Computed values

With r²SCAN, we obtain for an O atom (bonded to 1 In and 2 Ga; 4.00 Å from the defect) at an O vacancy holding two H (charge 0; as two H on metals; the missing O was bonded to 2 In and 1 Zn; nearest metals In at 2.0 Å, In at 2.4 Å, Zn at 3.2 Å, Ga at 3.3 Å and Ga at 3.6 Å) in amorphous InGaZnO4 (a-InGaZnO4) (remark: not checked against measurements; a learned potential made the glass; with the core hole its sign may differ) an initial-state contribution to the O 1s binding energy shift from the average over O atoms in the defect-free film of -0.02 eV and an initial-state ΔBE(O 1s) vs. the same atom without the defect of -0.05 eV.